{"compound": "SnPb2O4 (tin lead oxide)", "space_group": "P1, #1", "method": "HSE06", "remark": "doubtful: it includes the strain energy of another functional's geometry", "mixing energy relative to Sn3O4 and Pb3O4 in the P21/c structure [meV per atom]": -57.80}
{"compound": "Sn5PbO8 (tin lead oxide)", "space_group": "P-1, #2", "method": "HSE06", "remark": "doubtful: it includes the strain energy of another functional's geometry", "mixing energy relative to Sn3O4 and Pb3O4 in the P21/c structure [meV per atom]": 107.1}